DFT results

Calculations on a chalcopyrite SnBeAs₂(111) slab (space group I4̄2d, #122) with r²SCAN+rVV10 (remark: may be polar) yield a surface energy per unit area of 1.07 J/m². With r²SCAN+U, we obtain for V₂FeO₆ (space group P1̄, #2) a ρ_calc of 4.16 g/cc and a formation energy ΔEcp relative to the most competing phases of 26 meV per atom. With r²SCAN+rVV10, we obtain for YNdI₃ (space group C2/m, #12) a shear elastic modulus of 10 GPa and a Young modulus of 25 GPa. With r²SCAN+rVV10, we obtain for Si₂Se (space group Cmcm, #63) (remark: without scattering by electrons) an a-axis lattice thermal conductivity at room temperature (r2SCAN, phonon BTE) of 26.93 W/m-K, a lattice thermal cond. κ_latt ∥ b (T = 300 K, r2SCAN, Boltzmann eq.) of 2.04 W/m-K, a c-axis lattice thermal conductivity at room temperature from the Boltzmann transport equation with r2SCAN of 31.11 W/m-K, a mean κ_lat at room temperature with no phonon–isotope scattering (r2SCAN phonon BTE) of 21.69 W/m-K and a κ_lat along the highest-conductivity axis (T = 300 K, r2SCAN+rVV10) of 31.1 W/m-K.